First-principles data

amorphous Ru72W18N10, melt-quenched / DFT (PBEsol) (remark: a learned potential made the glass) / typical nearest-neighbor distance rNN among N atoms: 3.26 Å / typical interatomic distance from nitrogen to the closest tungsten: 2.02 Å / typical interatomic distance from nitrogen to the closest ruthenium: 2.00 Å / typical nearest-neighbor distance rNN among W atoms: 2.98 Å / typical interatomic distance from tungsten to the closest ruthenium: 2.54 Å / typical nearest-neighbor distance rNN among Ru atoms: 2.53 Å
Ta₇₂Si₁₈N₁₀ with an amorphous structure, liquid-quenched / DFT (PBEsol) (remark: a learned potential made the glass) / typical nearest-neighbor distance rNN among N atoms: 3.20 Å / typical interatomic distance from nitrogen to the closest silicon: 3.34 Å / typical interatomic distance from nitrogen to the closest tantalum: 2.07 Å / typical nearest-neighbor distance rNN among Si atoms: 3.05 Å / typical interatomic distance from silicon to the closest tantalum: 2.54 Å / typical nearest-neighbor distance rNN among Ta atoms: 2.76 Å
Ta₅₄Al₃₆N₁₀ with an amorphous structure, liquid-quenched / DFT (PBEsol) (remark: a learned potential made the glass) / typical nearest-neighbor distance rNN among N atoms: 3.23 Å / typical interatomic distance from nitrogen to the closest aluminum: 2.98 Å / typical interatomic distance from nitrogen to the closest tantalum: 2.08 Å / typical nearest-neighbor distance rNN among Al atoms: 2.59 Å / typical interatomic distance from aluminum to the closest tantalum: 2.68 Å / typical nearest-neighbor distance rNN among Ta atoms: 2.77 Å
Ti₃₀Si₄₅N₂₅ with an amorphous structure, liquid-quenched / DFT (PBEsol) (remark: a learned potential made the glass) / typical nearest-neighbor distance rNN among N atoms: 2.70 Å / typical interatomic distance from nitrogen to the closest titanium: 1.99 Å / typical interatomic distance from nitrogen to the closest silicon: 1.80 Å / typical nearest-neighbor distance rNN among Ti atoms: 2.86 Å / typical interatomic distance from titanium to the closest silicon: 2.59 Å / typical nearest-neighbor distance rNN among Si atoms: 2.39 Å